DFT results

pre-reaction complex of the gas-phase oxidative addition Rh(Me-amd)(CO) + PH3 → RhH(Me-amd)(PH2)(CO), singlet; Me-amd: N,N'-dimethylacetamidinate by ωB97X-D3(BJ) => P-H internuclear distance for the bond broken in going from reactants to products 1.41 Å, Mayer bond index of the P-H bond that the reaction cleaves 0.94, r_Rh–P (bond formed during the reaction) 2.21 Å, Mayer bond order for the rhodium–phosphorus bond established in the course of the reaction 0.91, r_Rh–H (bond formed during the reaction) 3.12 Å, Mayer bond order for the rhodium–hydrogen bond established in the course of the reaction 0.00